First-principles data

[DFT-PBEsol] Cd2TeSe (P-4m2): mixing enthalpy with respect to F-43m CdTe and F-43m CdSe = 13.54 meV atom⁻¹
[HSEsol] Cd4Te3Se (P-43m) (remark: doubtful: it includes the strain energy of another functional's geometry): mixing enthalpy with respect to F-43m CdTe and F-43m CdSe = 11.14 meV atom⁻¹